Simulation summary

Crystal & System & Functional & Remark & Transition-state energy (relative to the separated reactants) [eV] & Activation barrier (from the adsorbed state) [eV] \\
\hline
amorphous SiO2 film surface with an areal OH density of 4.1/nm² & reaction O-[C3H9Si]* + Hf(MeCp)2Me2 → O-Hf(MeCp)2Me* + [C3H9Si]Me (Hf(MeCp)2Me2 = dimethylbis(methylcyclopentadienyl)hafnium) at a full inhibitor layer of (dimethylamino)trimethylsilane (bound by SiMe3(NMe2) + H* → SiC3H9* + C2H7N; 2.8 per nm²), in-plane cell area 1.45 nm² & rev-vdW-DF2//r2SCAN+rVV10 & not checked against measurements; a higher saddle may lie on the way; one patch of a glass that a learned potential made; the slab has a lower form & 2.56 & 3.16 \\